Computed values

Crystal & Symmetry & Method & Total magnetic moment per atom [μB/atom] \\
\hline
Co$_{6}$ZnGaGe$_{4}$ & P6/mmm & DFT (PBEsol) & 0.08 \\
NdNiSi3 & I4mm & PBEsol+SOC & 0.64 \\